At the r2SCAN meta-GGA level, a tantalum-on-yttrium substitution in cubic Laves phase Co2Y in Fd-3m, cubic (substitution level 1/8) shows a density of states within about 0.4 eV of the Fermi energy of 0.843 states/eV per atom, an electron spin polarization in an energy window around E_F of -42.27 % and a maximum atom-resolved spin moment of 1.374 Bohr magnetons.
At the HSE06 hybrid DFT level, an arsenic-on-tin substitution in tetragonal Hf-Pd-Sn compound HfPd9Sn2 in P4/mmm, tetragonal (substitution level 1/4) shows a density of states within about 0.4 eV of the Fermi energy of 0.224 states/eV per atom.
According to r2SCAN meta-GGA, a sodium-on-molybdenum substitution in A15 trimolybdenum silicide (substitution level 1/24) has a density of states within about 0.4 eV of the Fermi energy of 0.471 states/eV per atom.
At the WC level, hexagonal Al3CoCuHf3Rh in P-6, hexagonal shows a density of states within about 0.4 eV of the Fermi energy of 0.423 states/eV per atom.
At the HSE06 hybrid DFT level, a tungsten-on-antimony substitution in triclinic As3Sb2TeY6 in P-1, triclinic (substitution level 1/6) shows a density of states within about 0.4 eV of the Fermi energy of 0.239 states/eV per atom.
At the HSE06 hybrid DFT level, a manganese-on-aluminum substitution (next to 6 Al and 6 Ti) in r-Al2Ti (with 6.25% manganese) shows a density of states within about 0.4 eV of the Fermi energy of 0.347 states/eV per atom, an electron spin polarization in an energy window around E_F of -3.97 %, a net spin magnetic moment per cell of 2.938 Bohr magnetons and a maximum atom-resolved spin moment of 3.903 Bohr magnetons.
According to vdW-DF-cx, orthorhombic Bi2La8Sb5Si in Ibam, orthorhombic (closely spaced impurity pair) has a density of states within about 0.4 eV of the Fermi energy of 0.490 states/eV per atom.
According to DFT-LDA, neutral oxygen at an interstitial site in hexagonal Au-Ag-Al compound Au3Ag3Al2 in P-62m, hexagonal (24-atom simulation cell) has a density of states within about 0.4 eV of the Fermi energy of 0.209 states/eV per atom.
According to GGA-PBEsol, a neutral carbon-on-silicon antisite defect in cubic CSc3Si in Pm-3m, cubic (35-atom simulation cell) has a density of states within about 0.4 eV of the Fermi energy of 0.494 states/eV per atom.
At the OFR2 level, Ge substituting for Ta (site 1 of 2) in 4Hb-TaS2 in P63/mmc (1 in 12) shows a density of states within about 0.4 eV of the Fermi energy of 0.496 states/eV per atom.
According to GAM, Ta substituting for Hf (next to 5 Hf, 4 Rh and 4 Zr) in Hf3ZrRh2 in P4mm (1 in 12) has a density of states within about 0.4 eV of the Fermi energy of 0.789 states/eV per atom.
According to rVV10, a phosphorus-on-sulfur substitution (site 3 of 5) in monoclinic ordered SnS1.25Se0.25Te0.5 in Pm, monoclinic (substitution level 1/10) has a density of states within about 0.4 eV of the Fermi energy of 0.309 states/eV per atom.
According to GGA-PBEsol, a neutral scandium-on-gallium antisite defect in tetragonal Sc-Rh-Ga compound Sc3RhGa2 in P4/mmm, tetragonal (24-atom simulation cell) has a density of states within about 0.4 eV of the Fermi energy of 0.748 states/eV per atom.
According to r2SCAN+D3(BJ), orthorhombic Ti-Ta-In compound Ti6TaIn5 in Cmmm, orthorhombic has a density of states within about 0.4 eV of the Fermi energy of 0.836 states/eV per atom.
According to OFR2, a neutral Mg vacancy in MgAuSb in I-4m2 (under -2% of biaxial strain in the (001) plane, 24-atom cell) has a density of states within about 0.4 eV of the Fermi energy of 0.171 states/eV per atom.
According to r2SCAN meta-GGA, KRuO3 in R-3m has a density of states within about 0.4 eV of the Fermi energy of 0.374 states/eV per atom.
At the r2SCAN meta-GGA level, cubic Yb-Pd-Bi compound YbPdBi in F-43m, cubic (remark: doubtful) shows a density of states within about 0.4 eV of the Fermi energy of 5.566 states/eV per atom.
According to HSE03, triclinic Fe-Pd-Pt-Ni compound Fe3PdPtNi2 in P-1, triclinic (remark: doubtful: the cells may be in different spin or electronic states, so their differences needn't come from the stated change) has a density of states within about 0.4 eV of the Fermi energy of 0.429 states/eV per atom, an electron spin polarization in an energy window around E_F of -50.37 % and a maximum atom-resolved spin moment of 3.344 Bohr magnetons.
According to vdW-DF3-opt1, trigonal Ti-V-W compound Ti2V5W5 in P3m1, trigonal has a density of states within about 0.4 eV of the Fermi energy of 1.219 states/eV per atom.
At the AM05 level, tetragonal Co-Pd-Ni compound CoPdNi2 in I-4m2, tetragonal shows a density of states within about 0.4 eV of the Fermi energy of 1.367 states/eV per atom, an electron spin polarization in an energy window around E_F of -65.47 % and a maximum atom-resolved spin moment of 1.817 Bohr magnetons.
At the LAK level, rhombohedral Ta-Ir-Cu-Ni compound TaIrCuNi3 in R3m, rhombohedral shows a density of states within about 0.4 eV of the Fermi energy of 0.869 states/eV per atom.
According to r2SCAN meta-GGA, Hf substituting for Y in MgY2Ni9 in C2/m (1 in 6) has a density of states within about 0.4 eV of the Fermi energy of 0.804 states/eV per atom, an electron spin polarization in an energy window around E_F of -36.09 %, a net spin magnetic moment per cell of 6.687 Bohr magnetons and a maximum atom-resolved spin moment of 0.421 Bohr magnetons.
At the SOGGA level, cubic Ir-Rh-Zn-Ga compound IrRhZnGa in F-43m, cubic shows a density of states within about 0.4 eV of the Fermi energy of 0.295 states/eV per atom.
According to HSE06 hybrid DFT, a lead-on-indium substitution in cubic Nb-Mn-In compound NbMn4In in F-43m, cubic (substitution level 1/4) has a density of states within about 0.4 eV of the Fermi energy of 0.448 states/eV per atom, an electron spin polarization in an energy window around E_F of -22.62 %, a net spin magnetic moment per cell of 53.94 Bohr magnetons and a maximum atom-resolved spin moment of 3.684 Bohr magnetons.
According to BEEF-vdW, tetragonal Sr-Mg-Sn compound SrMg6Sn2 in P4/mmm, tetragonal has a density of states within about 0.4 eV of the Fermi energy of 0.375 states/eV per atom.
According to HSE06 hybrid DFT, a neutral Sc-on-Sn antisite in ScPt9Sn2 in P4/mmm (24-atom cell) has a density of states within about 0.4 eV of the Fermi energy of 0.413 states/eV per atom.
According to r2SCAN+rVV10+SOC, As substituting for Si (4-fold site) in CaNiSi2 in C2/c (1 in 16) has a density of states within about 0.4 eV of the Fermi energy of 0.378 states/eV per atom.
At the r2SCAN meta-GGA level, a neutral Ag vacancy (site 6 of 6) in BaAg10Zn2 in P-1 (26-atom cell) shows a density of states within about 0.4 eV of the Fermi energy of 0.320 states/eV per atom.
At the DFT-LDA level, a neutral Zn vacancy in MoZn3 in Pm-3m (32-atom cell) shows a density of states within about 0.4 eV of the Fermi energy of 0.303 states/eV per atom.
At the r2SCAN+rVV10 level, Zn substituting for Cu in La3Cu4Al4 in I-42m (1 in 12) shows a density of states within about 0.4 eV of the Fermi energy of 0.497 states/eV per atom.
At the optB88-vdW level, a molybdenum-on-tungsten substitution in rhombohedral hafnium tantalum tungsten carbide Hf2Ta2WC5 in R-3m, rhombohedral (substitution level 1/4) shows a density of states within about 0.4 eV of the Fermi energy of 0.290 states/eV per atom.
According to rev-vdW-DF2, triclinic zirconium tantalum selenide Zr2TaSe6 in P-1, triclinic has a density of states within about 0.4 eV of the Fermi energy of 0.344 states/eV per atom.